Simulation summary

aluminum bismuth selenide (AlBiSe) (Pnma) | B3PW91 | calculated band gap: 1.6 eV
SrAu2GeS2Se2 (P21212), P21212 order with 54% unlike pairs | MS2 (remark: doubtful: the cells may differ in a second way, such as a distortion that only some of them made, so their differences needn't come from the stated change) | calculated band gap: 1.4 eV
intermetallic Rh2Al3In3 (Pmc21), under an applied pressure of 4 GPa | r²SCAN | calculated band gap: 0.0 eV
C20H13Br2Sb (P-1) | TASK | calculated band gap: 3.5 eV
alpha-Pt2Si, -2% [110] uniaxial strain | rSCAN | calculated band gap: 0.0 eV
SiSe2 (C2) | r²SCAN | calculated band gap: 2.5 eV; vs observed: SiSe2 (phase not stated): band gap 2.4 eV
magnesium copper phosphide (MgCu4P2) (R-3m), uniaxial [11-20] strain of +2%, laterally clamped | r²SCAN | calculated band gap: 0.0 eV
Co3Cu3Sn2 (Pmmm), -2% uniaxial strain along [010] | GGA-PBEsol | calculated band gap: 0.0 eV